Calculated properties

r2SCAN on r2SCAN+rVV10 geometries predicts that a surface O atom (bonded to 3 Hf, and to Zr of the adsorbate; 0.6 Å below the adsorbate-free surface's top heavy atom) beside the adsorbed product of the step ZrCp(NMe2)3 → Zr(C5H5)(NMe2)2* + NMe2* on clean monoclinic HfO2(-111) surface (areal coverage of 0.76 per square nanometer) (remark: the product may have lower forms) has a ground-state partial charge on O from Bader analysis of -1.35 e and an atoms-in-molecules (AIM) charge on O with the core vacancy present and its charge counted of -0.83 e.

r²SCAN gives the Sc_Zr-Ge_Zr complex in m-zirconium(IV) oxide (in the q = -1 charge state) a mean QTAIM charge q(O) of 2 atoms 3.0 Å from the centre of the defect of -1.35 e, a Bader effective charge of an individual Zr atom at a distance of 3.0 Å from the defect center of 2.66 e, a Bader effective charge of an individual O atom at a distance of 3.3 Å from the defect center of -1.30 e, a Bader effective charge of an individual O atom at a distance of 3.7 Å from the defect center of -1.34 e, a Bader effective charge of an individual O atom at a distance of 3.8 Å from the defect center of -1.30 e and a Bader effective charge of an individual O atom at a distance of 3.9 Å from the defect center of -1.30 e.